| Compound | Space group | System | measured | Theory | Remark | Result |
|---|---|---|---|---|---|---|
| Hf2GaBi3 | P-4m2 | - | - | r2SCAN meta-GGA | - | lattice constant a 4.047 Å; lattice constant c 8.830 Å; density 12.10 g/cm³; mean distance to the nearest neighbour 2.988 Å |
| PtSnTiS₆ | R3 | ε_biax = -1.2% in the (0001) plane | - | rVV10 | without LO-TO splitting | top optical phonon 326 cm-1 |
| Ba₂OTe | P4/nmm | - | - | GGA-PBEsol | - | energy of formation -2.3 eV/atom |
| Mo2W3C5 | Amm2 | - | - | r2SCAN+D3(BJ) | - | volume 10 Å³/atom |
| BaO | F-43m | - | BaO (NaCl type, Fm-3m): smallest direct gap = 3.98 eV (single crystal, 2 K, direct gap at X point) | evGW0@PBEsol | - | computed smallest direct gap 4.979 eV |
| LaGa4 | I4/mmm | - | - | vdW-DF | - | lowest optical phonon at the zone centre (negative if imaginary) 20.23 cm⁻¹ |
| NaBC | P6̄m2 | - | - | GGA-PBEsol | - | lowest optical phonon at the zone centre (negative if imaginary) 220.0 cm⁻¹ |
| Ag₂Ba₂SeTeBr₂ | P4mm | - | - | GGA-PBEsol | doubtful | mean electronic relative permittivity 7.175; long-wavelength refractive index (mean over directions) 2.679 |